DFT results

formula & space group & case & method & remark & result \\
\hline
rutile SnO2 & - & Ni at the Sn position (Ni(Sn)), +1 charge state, S = 1/2, near-C2v symmetry & PBEsol on HSE06 geometries & - & spin population summed over all Ni atoms 0.01 electrons; spin population summed over all O atoms 1.02 electrons; spin population summed over all Sn atoms -0.03 electrons \\
one excess Ni atom in organosilicate low-k dielectric (SiCOH) with 1/4 of bridges as CH2 & - & EF at midgap & r2SCAN+rVV10 on r2SCAN geometries & not checked against measurements; the glass is a bond-switching model & stable charge state q 0.00 e \\
amorphous In-Zn-O with In:Zn = 5:1 & - & O atom (neighbours In at 2.01 Å (which has 5 O), In at 2.02 Å (6 O), In at 2.08 Å (6 O); 2.73 Å from the defect) at interstitial H (charge -1; as H on metal; nearest metals In at 1.9 Å, In at 1.9 Å, In at 3.1 Å, In at 3.3 Å and Zn at 3.4 Å) & r2SCAN ΔSCF & not checked against measurements; a learned potential made the glass; usually not the lowest form at this charge; without the cell's charged background, about 0.2 eV higher per unit of positive charge & ΔBE(O 1s) relative to the O mean in the defect-free film -0.63 eV \\
reaction AlH(MeCp)* → Al(MeCp)* + H* on Al-terminated D023-ZrAl3(110) & - & - & optB88-vdW//rev-vdW-DF2 & the same calculation in rev-vdW-DF2 missed its lab check & barrier height from the adsorbed reactant to the transition state 0.21 eV \\
Cl grain-boundary diffusion in fcc Au along the Σ5 (210)[001] symmetric tilt boundary & - & - & PBEsol & the same calculation in r2SCAN missed its lab check & activation energy for migration of the Cl–vacancy pair on Au sites along [001] 0.81 eV \\
rhombohedral perovskite AlLaO3 & - & Au at the La position (Au(La)) & HSE06 & a lower state may be missing & most positive thermodynamically stable charge state 1 e \\
amorphous phase of In-Ga-Zn-O with 2:3:1 cation stoichiometry & - & In atom (bonded to 6 O; 2.60 Å from the defect) at an O vacancy (charge +2; the missing O was bonded to 4 In; nearest metals In at 2.2 Å, In at 2.4 Å, In at 2.6 Å, Ga at 2.7 Å and In at 2.8 Å) & r2SCAN & not checked against measurements; a learned potential made the glass; without the cell's charged background, about 0.2 eV higher per unit of positive charge; with the core hole its sign may differ & initial-state ΔBE(In 1s) vs. the In mean in the defect-free film -0.04 eV; initial-state In 1s core-level binding energy shift relative to the same atom in the defect-free structure 0.38 eV \\
AuAl2 & Fm-3m & free-standing 0.85 nm thick (110) film, 4 atomic layers & r2SCAN & not checked against measurements & formation energy per atom relative to the parent bulk crystal at 0 K 0.361 eV atom⁻¹; excess energy per unit nominal surface area at 0 K 1.36 J m-2 \\